DFT results

formula & symmetry & system & method & remark & result \\
\hline
trigonal AgB$_{2}$CuH$_{8}$ & P3m1, No. 156 & lattice parameters set to NaAgB$_{2}$H$_{8}$ values & DFT-PBEsol & - & mean distance to the nearest neighbour 1.383 Å; mean distance from the Cu site to its 7 nearest neighbours 2.134 Å \\
MnCoGe & P63/mmc & +2% biaxial strain in the (0001) plane, other dimensions held & DFT-PBEsol & - & mean distance to the nearest neighbour 2.416 Å; shortest distance from Co to its first shell of neighbours 2.369 Å; longest distance from Co to its first shell of neighbours 2.681 Å \\
BeTiN2 & P-6m2 & - & PBE+D3(BJ) & doubtful & mean distance to the nearest neighbour 1.809 Å \\
rock-salt lutetium monosulfide & - & (110) plane strained biaxially by -3%, remaining dimensions unchanged & DFT-PBEsol & - & mean distance to the nearest neighbour 2.574 Å; shortest distance from S to its first shell of neighbours 2.574 Å; longest distance from S to its first shell of neighbours 2.614 Å \\
24R-silicon carbide & - & (0001) plane strained biaxially by +1%, remaining dimensions unchanged & DFT-PBEsol & - & mean distance to the nearest neighbour 1.895 Å; shortest distance from Si to its first shell of neighbours 1.893 Å; longest distance from Si to its first shell of neighbours 1.903 Å \\
K₄AlTaCl₁₂ & No. 166 & biaxially strained by +2.4% in the (101̄0) plane, cell otherwise fixed & DFT-PBEsol & - & mean distance to the nearest neighbour 2.512 Å; shortest distance from K to its first shell of neighbours 3.051 Å; longest distance from K to its first shell of neighbours 3.562 Å \\
W2TeO9 & Cmmm & +4.5% shear strain between [100] and [001] & DFT-PBE & - & mean distance to the nearest neighbour 1.917 Å; shortest distance from W to its first shell of neighbours 1.916 Å; longest distance from W to its first shell of neighbours 1.920 Å \\
rhombohedral Bi$_{2}$ITe & R$\bar{3}$m, No. 166 & (0001) plane strained biaxially by -3.6%, remaining dimensions unchanged & PBE+D3(BJ) & - & mean distance to the nearest neighbour 3.067 Å; shortest distance from Bi to its first shell of neighbours 3.001 Å; longest distance from Bi to its first shell of neighbours 3.238 Å \\
monoclinic C$_{2}$SiTi & Cm, No. 8 & (001) plane strained biaxially by +1.6%, remaining dimensions unchanged & DFT-PBE & - & mean distance to the nearest neighbour 1.951 Å; shortest distance from C to its first shell of neighbours 1.883 Å; longest distance from C to its first shell of neighbours 2.112 Å \\
RuCoNi2Si8 & P2/m & -3% biaxial strain in the (001) plane, other dimensions held & DFT (LDA) & - & mean distance to the nearest neighbour 2.254 Å; shortest distance from Si to its first shell of neighbours 2.225 Å; longest distance from Si to its first shell of neighbours 2.895 Å \\
rhombohedral Br$_{12}$Cs$_{4}$GaNb & R$\bar{3}$m, No. 166 & +1% [1$\bar{1}$00] uniaxial strain, lateral dimensions fixed & DFT-PBE & - & mean distance to the nearest neighbour 2.808 Å; shortest distance from Ga to its first shell of neighbours 2.598 Å; longest distance from Ga to its first shell of neighbours 2.603 Å \\
monoclinic La$_{4}$O$_{9}$Y$_{2}$ & C2/m, No. 12 & (100) plane strained biaxially by -2.25%, remaining dimensions unchanged & DFT-r2SCAN & - & mean distance to the nearest neighbour 2.299 Å; shortest distance from La to its first shell of neighbours 2.300 Å; longest distance from La to its first shell of neighbours 2.828 Å \\